{"formula": "monoclinic cesium plutonyl chloride", "sg": "C2/m", "xc": "hybrid DFT (HSE06)", "computed E_g [eV]": 2.73}
{"formula": "RbBr·H2O", "sg": "Pmma", "xc": "hybrid DFT (HSE06)", "computed E_g [eV]": 5.58}
{"formula": "orthorhombic BaBrMnO2", "sg": "Cmcm", "xc": "hybrid DFT (HSE06)", "computed E_g [eV]": 4.74}
{"formula": "monoclinic Cs2NpO6Sr2", "sg": "C2/m", "xc": "hybrid DFT (HSE06)", "computed E_g [eV]": 4.29}
{"formula": "Ag5SbSe4", "sg": "Immm", "xc": "DFT (r2SCAN)", "computed E_g [eV]": 0.00}
{"formula": "triclinic ordered SrHf0.75Ti0.25O3", "sg": "P-1", "xc": "DFT (r2SCAN)", "computed E_g [eV]": 3.19}
{"formula": "rhombohedral F6Li2SnZn", "sg": "R3", "xc": "DFT (r2SCAN)", "computed E_g [eV]": 3.71}
{"formula": "monoclinic AgBi2CsO4", "sg": "C2/m", "xc": "hybrid DFT (HSE06)", "computed E_g [eV]": 2.97}
{"formula": "monoclinic Na3Tb2Te6Y", "sg": "C2/m", "xc": "hybrid DFT (HSE06)", "remark": "4f levels left out", "computed E_g [eV]": 1.78}
{"formula": "tetragonal NiO2Rb2", "sg": "I4/mmm", "xc": "r2SCAN+U", "computed E_g [eV]": 2.68}
{"formula": "rhombohedral Cl12Cu6K", "sg": "R-3", "xc": "r2SCAN+U+rVV10", "computed E_g [eV]": 0.00}
{"formula": "trigonal AgB2F8In", "sg": "P-3", "xc": "hybrid DFT (HSE06)", "computed E_g [eV]": 5.00}
{"formula": "triclinic HInO4Se", "sg": "P-1", "xc": "hybrid DFT (HSE06)", "computed E_g [eV]": 5.17}
{"formula": "Zr2Fe2Si2C", "sg": "C2/m", "xc": "hybrid DFT (HSE06)", "computed E_g [eV]": 0.00}
{"formula": "MnRuP", "sg": "Amm2", "xc": "DFT (r2SCAN)", "computed E_g [eV]": 0.00}
{"formula": "rhombohedral Cl4Na6O", "sg": "R-3c", "xc": "hybrid DFT (HSE06)", "computed E_g [eV]": 3.35}
{"formula": "rhombohedral LiNp3Rb4S8", "sg": "R-3m", "xc": "hybrid DFT (HSE06)", "computed E_g [eV]": 0.87}
{"formula": "Fr6BaF8", "sg": "Fm-3m", "xc": "hybrid DFT (HSE06)", "computed E_g [eV]": 6.29}
{"formula": "Y2GeTe4", "sg": "C2/m", "xc": "r2SCAN+rVV10", "computed E_g [eV]": 0.96}
{"formula": "PtBiAs", "sg": "P213", "xc": "DFT (r2SCAN)", "computed E_g [eV]": 0.00}
{"formula": "monoclinic Bi2CaO5", "sg": "C2/c", "xc": "hybrid DFT (HSE06)", "computed E_g [eV]": 0.48}
{"formula": "CsLuNb6Cl18", "sg": "P-31c", "xc": "hybrid DFT (HSE06)", "computed E_g [eV]": 1.46}
{"formula": "monoclinic AsCaHO4", "sg": "P2/c", "xc": "DFT (r2SCAN)", "computed E_g [eV]": 4.39}
{"formula": "FeNi", "sg": "P-3m1", "xc": "hybrid DFT (HSE06)", "computed E_g [eV]": 0.00}
{"formula": "C13H23N3O3", "sg": "P1", "xc": "hybrid DFT (HSE06)", "computed E_g [eV]": 6.12}
{"formula": "KLiSbCl6", "sg": "P-31c", "xc": "hybrid DFT (HSE06)", "computed E_g [eV]": 0.79}
{"formula": "tetragonal Ir2RuTi", "sg": "P4/mmm", "xc": "DFT (r2SCAN)", "computed E_g [eV]": 0.00}
{"formula": "NaV2AsO8", "sg": "C2/m", "xc": "hybrid DFT (HSE06)", "computed E_g [eV]": 3.99}
{"formula": "trigonal La2Mn3O9Sr", "sg": "P-3m1", "xc": "hybrid DFT (HSE06)", "computed E_g [eV]": 0.00}
{"formula": "fresnoite-type Cs2O8V3", "xc": "hybrid DFT (HSE06)", "computed E_g [eV]": 3.08}
{"formula": "orthorhombic CuPt2Te4", "sg": "Cmmm", "xc": "hybrid DFT (HSE06)", "computed E_g [eV]": 0.00}
{"formula": "trigonal AlAu2MgZn", "sg": "P3m1", "xc": "DFT (r2SCAN)", "computed E_g [eV]": 0.00}